Computed values

We ran PBEsol on C₄Nb₆TaV (P3m1, #156) and found that its formation enthalpy is -0.54 eV/atom.
When PtNi2In (I-4m2) is calculated with MACE-MPA-0 (machine-learned potential), the mean atomic volume is 14.3 A^3/atom.
When Ag₃C₆HgKN₆ (P312, #149) is calculated with SevenNet-0 (machine-learned potential), the mean atomic volume is 21.8 A^3/atom.
We ran PBEsol on NpPd₂Si₂ (I4/mmm, #139) (+1.2% (110) biaxial strain) (remark: not the ground state) and found that its (110) out-of-plane strain is -1.610 %.
We ran HSE06+D3 on hafnium disulphide (Pa3̄, #205) and found that its density is 6.643 g/cm³, its mean nearest-neighbour distance is 2.550 angstrom, its length of lattice vector a is 6.237 angstrom and its shortest Hf–X distance (X any atom) is 2.550 angstrom. In experiments on HfS2 (hexagonal, P-3m1), the density is 6.03 g/cm³ (theoretical density).
When AlIn₆P₂Sb₅ (R3m, #160) is calculated with r²SCAN, the formation enthalpy is -0.24 eV/atom.
We ran r2SCAN-L on Ba6AlSbAs (P-6) and found that its N(E) within ~0.2 eV of EF is 0.802 states/eV per atom.
When Hf5Ir4Co (P4/mmm) is calculated with LDA (remark: not the ground state), the theoretical bandgap energy is 0.00 eV.
We ran HSE06 on Ni₂Sc₇Te₂ (Imm2, #44) (-1.5% [100] uniaxial strain) and found that its mean atomic volume is 21.4 A^3/atom.
When C₁₂H₁₄Cl₄N₄O₂Pt (P1̄, #2) (under 1.5 GPa pressure) is calculated with r2SCAN+D3(BJ) (remark: doubtful), the harmonic mean of the directional hole effective masses is 4.489 m_e.
When Cd₃MgS₃Se (Fmm2, #42) is calculated with HSE06, the density is 5.464 g/cm³, the mean nearest-neighbour distance is 2.686 angstrom, the length of lattice vector a is 7.717 angstrom, the unit-cell parameter b is 10.94 angstrom and the c is 15.46 angstrom.
When Ba₂OsP₂ (I4/mmm, #139) is calculated with r2SCAN+SOC, the total magnetic moment per atom is 0.08 Bohr magnetons per atom.
We ran PBEsol on CoNi₂Se₄ (C2/m, #12) (+1% (010) biaxial strain) and found that its theoretical bandgap energy is 0.00 eV.
We ran LDA on InGa2NAs2 (P3m1) and found that its N(E) within ~0.4 eV of EF is 0.139 states/eV per atom.
When W2PtAl3 (R-3m) is calculated with HSE06, the theoretical bandgap energy is 0.00 eV.
We ran PBEsol on FeMnNi₆ (P4/mmm, #123) (under 2 GPa pressure) and found that its total magnetic moment per atom is 1.20 Bohr magnetons per atom.